Pt12Pd3Ga in P4/mmm, neutral Pd-on-Pt antisite (site 4 of 5), 32-atom cell
functional: optB88-vdW
DOS near EF (about ±0.4 eV): 1.269 states/eV per atom

Mn3V3Si2 in #224
functional: PBEsol+DMFT
long-time d-shell moment in the paramagnet (maximum over sites): 1.238 μB
largest unscreened (instantaneous) d-shell local moment: 2.217 μB
mass enhancement m*/m: 2.208

TaCrGa in #12, Fe at the Cr position, substituted fraction x = 1/12
functional: r²SCAN
remark: doubtful: the cells may differ in a second way, such as a distortion that only some of them made, so their differences needn't come from the stated change
⟨d⟩ from the doped site to its 6 NNs: 2.494 angstrom

CoB in Pnma
functional: PBEsol+SOC
DOS near EF (about ±0.2 eV): 0.194 states/eV per atom

Cs2KI3 in #164
functional: HSE12s
theoretical direct gap Eg,dir: 4.811 eV
orientationally averaged effective hole mass (harmonic average): 1.493 m_e

InGa4As2Sb3 in I-4m2, (100) surface, 4.3 Å film
functional: r²SCAN
surface energy: 0.45 J m-2

ZrCoSi2 in #71, vanadium at the Zr position (14-fold site), substituted fraction x = 1/8
functional: r²SCAN
ΔE_sub: 2.63 eV

Cu2HgSnS4 in #121, Se at the Cu position, substituted fraction x = 1/8
functional: r²SCAN
theoretical gap between the highest occupied and lowest unoccupied levels: 0.000 eV